Calculated properties

When monoclinic Fr₂Li₃IBr₄ (No. 8) is calculated with PBEsol, the total (electronic + ionic) dielectric constant is 9.
We ran r2SCAN+D3(BJ)-ATM on Ba2AlTaO6 (Fm-3m) (at 8 GPa) and found that its total (electronic + ionic) dielectric constant is 19.
When rhombohedral ZnHfO₃ (No. 161) (fixed ZnGeO₃ cell) is calculated with r2SCAN, the total (electronic + ionic) dielectric constant is 13.
We ran PBEsol on rhombohedral Cs₂KInCl₆ (No. 148) and found that its total (electronic + ionic) dielectric constant is 8.
We ran PBEsol on BeZn4S4Se (R3m) and found that its total (electronic + ionic) dielectric constant is 9.
When Cs3RbAu2Sb2 (Pm) is calculated with PBEsol (remark: doubtful), the total (electronic + ionic) dielectric constant is 13.
When rhombohedral Ge₃Si₄C₇ (No. 160) is calculated with r2SCAN, the total (electronic + ionic) dielectric constant is 10.
When tetragonal CdZn₃O₄ (No. 115) is calculated with r2SCAN (remark: doubtful), the total (electronic + ionic) dielectric constant is 11.
We ran PBEsol on triclinic HfZr₃O₈ (No. 1) and found that its total (electronic + ionic) dielectric constant is 20.
We ran PBEsol on triclinic Al₃GaTe₆ (No. 1) (remark: doubtful) and found that its total (electronic + ionic) dielectric constant is 12.
We ran r2SCAN on monoclinic TeSe₃O₁₂ (No. 3) (applied [001]–[010] shear of +4.5%) and found that its total (electronic + ionic) dielectric constant is 13.
When orthorhombic Rb₂CdO₂ (No. 72) (fixed Rb₂ZnO₂ cell) is calculated with r2SCAN, the total (electronic + ionic) dielectric constant is 9.